DFT results

At the r²SCAN+rVV10 level, orthorhombic S4Sr2V [Pnn2, No. 34] shows a maximum phonon frequency of 465 cm⁻¹, a highest zone-center longitudinal optical phonon frequency of 465 cm⁻¹, a phonon band center of 194 cm⁻¹, a Debye temperature from the mean lattice vibrational frequency of 372 K, a maximum phonon gap of 65 cm⁻¹ and a zero-point energy of 36.1 meV atom⁻¹. According to r²SCAN+rVV10, tetragonal BaSrTe4 [P4/nbm, No. 125] has a maximum phonon frequency of 182 cm⁻¹, a phonon band center of 91 cm⁻¹, a Debye temperature from the mean lattice vibrational frequency of 175 K, a maximum phonon gap of 27 cm⁻¹, a zero-point energy of 17.0 meV atom⁻¹ and a specific heat at constant volume at 298 K of 0.200 J/(g K). At the DFT (r2SCAN) level, wurtzite CuH shows a maximum phonon frequency of 1200 cm⁻¹, a phonon band center of 601 cm⁻¹, a Debye temperature from the mean lattice vibrational frequency of 1154 K, a maximum phonon gap of 739 cm⁻¹, a zero-point energy of 111.8 meV atom⁻¹ and a specific heat at constant volume at 298 K of 0.432 J/(g K). According to DFT (r2SCAN), double perovskite O6SbSr2Tm has a maximum phonon frequency of 759 cm⁻¹, a phonon band center of 311 cm⁻¹, a Debye temperature from the mean lattice vibrational frequency of 597 K, a maximum phonon gap of 90 cm⁻¹, a zero-point energy of 57.9 meV atom⁻¹ and a specific heat at constant volume at 298 K of 0.358 J/(g K). At the r²SCAN+rVV10 level, Sr3Si2P4 [C2/c] shows a maximum phonon frequency of 507 cm⁻¹, a highest zone-center longitudinal optical phonon frequency of 507 cm⁻¹, a phonon band center of 224 cm⁻¹, a Debye temperature from the mean lattice vibrational frequency of 430 K, a maximum phonon gap of 61 cm⁻¹ and a zero-point energy of 41.7 meV atom⁻¹. At the DFT (r2SCAN) level, cubic O2Ru [Pa-3, No. 205] (remark: may be too low, without LO-TO splitting) shows a maximum phonon frequency of 638 cm⁻¹. According to r²SCAN+rVV10, monoclinic AlBiCl6 [P21/c, No. 14] has a maximum phonon frequency of 533 cm⁻¹, a phonon band center of 181 cm⁻¹, a Debye temperature from the mean lattice vibrational frequency of 347 K, a maximum phonon gap of 110 cm⁻¹, a zero-point energy of 33.6 meV atom⁻¹ and a specific heat at constant volume at 298 K of 0.406 J/(g K). According to DFT (r2SCAN), tetragonal Mg2SSe [P-4m2, No. 115] has a maximum phonon frequency of 394 cm⁻¹, a highest zone-center longitudinal optical phonon frequency of 394 cm⁻¹, a phonon band center of 219 cm⁻¹, a Debye temperature from the mean lattice vibrational frequency of 421 K, a maximum phonon gap of 38 cm⁻¹ and a zero-point energy of 40.8 meV atom⁻¹. According to r²SCAN+rVV10, InAlSb2 [R3m] has a maximum phonon frequency of 323 cm⁻¹, a highest zone-center longitudinal optical phonon frequency of 323 cm⁻¹, a phonon band center of 157 cm⁻¹, a Debye temperature from the mean lattice vibrational frequency of 301 K, a maximum phonon gap of 80 cm⁻¹ and a zero-point energy of 29.2 meV atom⁻¹. According to r²SCAN+rVV10, rhombohedral As3LaMg3 [R-3, No. 148] has a maximum phonon frequency of 325 cm⁻¹, a highest zone-center longitudinal optical phonon frequency of 315 cm⁻¹, a phonon band center of 179 cm⁻¹, a Debye temperature from the mean lattice vibrational frequency of 344 K, a maximum phonon gap of 9 cm⁻¹ and a zero-point energy of 33.4 meV atom⁻¹. According to DFT (r2SCAN), FePt2O6 [P-31m] (remark: may be too low, without LO-TO splitting) has a maximum phonon frequency of 654 cm⁻¹. In the lab, SeZn (F-43m) shows a zone-centre LO phonon of 253 cm⁻¹ (Raman scattering). In the lab, SeZn (sphalerite, F-43m) shows a Debye temperature of 278 K (0 K). At the DFT (r2SCAN) level, rhombohedral SeZn [R3m, No. 160] shows a maximum phonon frequency of 249 cm⁻¹, a highest zone-center longitudinal optical phonon frequency of 249 cm⁻¹, a phonon band center of 154 cm⁻¹, a Debye temperature from the mean lattice vibrational frequency of 295 K, a maximum phonon gap of 0 cm⁻¹ and a zero-point energy of 28.6 meV atom⁻¹.